Computed values

gaseous Cu(nacnac)(CNMe), name: (N,N'-dimethyl-2,4-pentanediiminato)(methyl isocyanide)copper by ωB97X-D3(BJ) -> center–ligand internuclear distance R(Cu–N) 1.954 angstrom, center–ligand internuclear distance R(Cu–C) 1.850 angstrom, angle subtended at Cu by C and N 130 deg, θ(N–Cu–N) 100 deg